crystal	space group	theory	Im ε<sub>inter</sub> at ħω = 3 eV	Im ε<sub>inter</sub> at ħω = 5 eV
cubic VW<sub>2</sub>Cr	Fm-3m	DFT-r2SCAN	23	24
TaRu2P	Pnma	DFT-r2SCAN	31	12